Calculations on Si-site Al (site 3 of 6) in WSi3C4 (P3m1) (Al doping level: 16.7%) with r²SCAN yield a unit-cell parameter a of 3.108 Å, a c-axis lattice parameter of 21.40 Å, a mean dopant–neighbour distance over the 4 closest atoms of 1.990 Å and a relative variation of the volume per atom of 2.075 %.
Calculations on As substituting for S in PaSO (F-43m) (1 in 8) with r²SCAN yield a unit-cell parameter a of 6.069 Å, a mean dopant–neighbour distance over the 4 closest atoms of 2.737 Å and a relative variation of the volume per atom of 2.090 %.
Calculations on Hf3Ge2 (P4/mbm) with GGA-PBE yield a unit-cell parameter a of 7.157 Å and a c-axis lattice parameter of 3.701 Å. As measured, it has a = 7.06, c = 3.72 Å (U3Si2 type).
Calculations on S substituting for B in Th3B2C3 (P2/m) (1 in 8) with r²SCAN yield a unit-cell parameter a of 3.751 Å, a b of 3.805 Å, a c-axis lattice parameter of 9.249 Å, an average nearest-neighbor distance at the doped site of 1.749 Å and a relative variation of the volume per atom of 0.294 %.
Calculations on Zn substituting for Ga in GaAlNAs (P3m1) (11.1% Zn) with GGA-PBEsol yield a unit-cell parameter a of 3.490 Å, a c-axis lattice parameter of 6.030 Å, an average nearest-neighbor distance at the doped site of 1.966 Å and a relative variation of the volume per atom of -0.990 %.
Calculations on a (0001) slab of Pt2Ni (thickness ≈ 13 Å, indexed as {111} in the underlying cubic cell) with GGA-PBEsol yield a unit-cell parameter a of 2.709 Å, a nearest-neighbor distance averaged over all atoms of 2.574 Å and a distance between the outermost atomic planes of 10.55 Å.
With GGA-PBE, we obtain for strontium cerate (SrCeO3) (P3m1) a unit-cell parameter a of 3.859 Å and a c-axis lattice parameter of 6.077 Å.
With GGA-PBE, we obtain for O-site N (next to 2 Ta) in Ba2ScTaO6 (Amm2) (1 of 18 replaced) a unit-cell parameter a of 8.391 Å, a b of 5.884 Å, a c-axis lattice parameter of 5.890 Å, a mean dopant–neighbour distance over the 2 closest atoms of 2.022 Å and a relative variation of the volume per atom of 0.097 %.
Calculations on Ga substituting for Ge in GeSi4 (C2/m) (1 in 6) with GGA-PBE yield a unit-cell parameter a of 6.782 Å, a b of 3.918 Å, a c-axis lattice parameter of 16.09 Å, a mean dopant–neighbour distance over the 4 closest atoms of 2.419 Å and a relative variation of the volume per atom of 0.185 %.
With GGA-PBEsol, we obtain for N-site C in gallium nitride (GaN) (Cmc21) (12.5% C-doped, under -1.5% (11-20) epitaxial strain) a unit-cell parameter a of 3.244 Å, a b of 5.430 Å, a c-axis lattice parameter of 5.108 Å, a mean dopant–neighbour distance over the 4 closest atoms of 1.943 Å and a relative variation of the volume per atom of 0.894 %.
With GGA-PBEsol, we obtain for ordered InP0.2As0.8 (Cm) a unit-cell parameter a of 7.406 Å, a b of 4.278 Å and a c-axis lattice parameter of 17.66 Å.
Calculations on MgAg (R-3m) with GGA-PBEsol yield a unit-cell parameter a of 3.014 Å and a c-axis lattice parameter of 13.80 Å.